Computed values

We ran DFT-HSE06 on the complex formed by a vacancy on the oxygen sublattice and an yttrium dopant on a zirconium site (V_O–Y_Zr) in monoclinic ZrO2 (charge 0, spin 1/2, on the O site with 3 Zr at a mean 2.09 Å, about C1 symmetry, nucleus: O with 4 Zr at 2.09 to 2.27 Å, 4.99 Å from the atom with the most spin) and found that its principal ¹⁷O hyperfine value (smallest in size) is -5.07 MHz, its principal ¹⁷O hyperfine value (middle in size) is -5.17 MHz, its principal ¹⁷O hyperfine value (largest in size) is -9.17 MHz and its core-polarization part of the isotropic ¹⁷O hyperfine coupling is 0.80 MHz.